Computed values

## AlBNP (P3m1), +2.4% biaxial strain in the (0001) plane, other dimensions held
PBEsol results
calculated direct band gap: 1.114 eV

## RhCuAl2 (P3m1)
r²SCAN results
mean atomic volume: 14.0 Å³/atom